HfGeTe (100) (P4/nmm), 5.8 Å film
functional: HSE06
remark: doubtful: it includes the strain energy of another functional's geometry
γ_surf: 1.4 J m-2

Sc₄RhAu₂Ag (112̄0) (R3̄m), 7.1 Å film
functional: HSE03
remark: doubtful: it includes the strain energy of another functional's geometry
γ_surf: 1.2 J m-2

AgCu₇ (110) (P4/mmm), 9.2 Å film
functional: r2SCAN+D3(BJ)
remark: doubtful: it includes the strain energy of another functional's geometry
γ_surf: 2.0 J m-2

NbRuGe (112̄0) (P6̄m2), 8.5 Å film
functional: HSE06
remark: doubtful: it includes the strain energy of another functional's geometry
γ_surf: 2.6 J m-2

Pt₂AuSn₆ (101̄0) (P3̄1m), 5.8 Å film
functional: LDA
remark: doubtful: it includes the strain energy of another functional's geometry
γ_surf: 1.1 J m-2

KCl₂ (010) (C2/m), 8.6 Å film
functional: PBEsol
γ_surf: 0.3 J m-2

Ti2V2CN3 (R-3m), (11-20) surface, 4.4 Å film
functional: LDA
remark: doubtful: it includes the strain energy of another functional's geometry
γ_surf: 3.3 J m-2

KScSe2 (R3m), (11-20) surface, 5.9 Å film
functional: PET-MAD-S 1.6 (machine-learned potential)
γ_surf: 0.6 J m-2

Ag3Cu (R-3m), (11-20) surface, 5.6 Å film
functional: PBEsol
γ_surf: 1.2 J m-2

tellurium dioxide (TeO₂) (Ima2), (010) surface plane, 13.1 Å film
functional: LDA
remark: doubtful: it includes the strain energy of another functional's geometry
γ_surf: 0.6 J m-2

CeSiO4 (I41/amd), (100) surface, 10.5 Å film
functional: MACE-MPA-0 (machine-learned potential)
γ_surf: 0.6 J m-2

Ag4Zn2Ga5 (C2/m), (110) surface, 8.7 Å film
functional: PBEsol
γ_surf: 0.8 J m-2

ordered Ta₀.₅Nb₀.₅W (110) (P4/mmm), 11.3 Å film
functional: vdW-DF3-opt1
remark: doubtful: it includes the strain energy of another functional's geometry
γ_surf: 3.1 J m-2

Zr₄GeC₂As (112̄0) (P6̄m2), 6.7 Å film
functional: r2SCAN+D3(BJ)
γ_surf: 2.3 J m-2

LaIrZn (P-6m2), (11-20) surface, 8.6 Å film
functional: PBEsol
γ_surf: 1.1 J m-2

BaRhIrSn₂ (100) (P4/nmm), 6.9 Å film
functional: SevenNet-0 (machine-learned potential)
γ_surf: 0.7 J m-2

MoNiCu (112̄0) (P6̄m2), 8.2 Å film
functional: HISS
remark: doubtful: it includes the strain energy of another functional's geometry
γ_surf: 2.7 J m-2

CoCuSn₂ (112̄0) (P6̄m2), 4.0 Å film
functional: r2SCAN
γ_surf: 1.1 J m-2

Zr₆AlAs₂ (101̄0) (P6̄2m), 19.0 Å film
functional: PBEsol
γ_surf: 1.8 J m-2

PdCu3Ga3 (P63/m), (0001) surface, 10.4 Å film
functional: r2SCAN
γ_surf: 1.0 J m-2

Ta₃Al₂ (101) (P4/mbm), 10.8 Å film
functional: r2SCAN+SOC
remark: doubtful: it includes the strain energy of another functional's geometry
γ_surf: 2.8 J m-2

Cu2SnTe3 (Imm2), (010) surface, 19.3 Å film
functional: HSE06
remark: doubtful: it includes the strain energy of another functional's geometry
γ_surf: 0.2 J m-2

Ta2VFe (P4/mmm), (110) surface, 4.3 Å film
functional: PBEsol
γ_surf: 2.8 J m-2

BaCdAsF (100) (P4/nmm), 6.6 Å film
functional: LDA
remark: doubtful: it includes the strain energy of another functional's geometry
γ_surf: 0.8 J m-2

TaSn₂ (101) (I4/mcm), 10.8 Å film
functional: PBEsol
γ_surf: 1.3 J m-2

VWGe₄ (110) (C2/m), 6.1 Å film
functional: PET-MAD-S 1.6 (machine-learned potential)
γ_surf: 1.5 J m-2

W₇Mo₅ (100) (C2/m), 6.7 Å film
functional: HSE12s
remark: doubtful: it includes the strain energy of another functional's geometry
γ_surf: 3.7 J m-2

Hf3Zr2Mn (Cmmm), (100) surface, 9.7 Å film
functional: TM
remark: doubtful: it includes the strain energy of another functional's geometry
γ_surf: 2.0 J m-2

HfZrAuAg (110) (P4mm), 4.9 Å film
functional: SCAN+rVV10
remark: doubtful: it includes the strain energy of another functional's geometry
γ_surf: 1.8 J m-2

Cs2CuBrCl6 (I4/mmm), (100) surface, 3.7 Å film
functional: PBEsol
γ_surf: 0.1 J m-2

TaMo (110) (I4/mmm), 14.4 Å film
functional: BEEF-vdW
remark: doubtful: it includes the strain energy of another functional's geometry
γ_surf: 3.4 J m-2

iridium (Ir) (P6₃/mmc), (0001) surface plane, 15.5 Å film
functional: optPBE-vdW
remark: doubtful: it includes the strain energy of another functional's geometry
γ_surf: 2.4 J m-2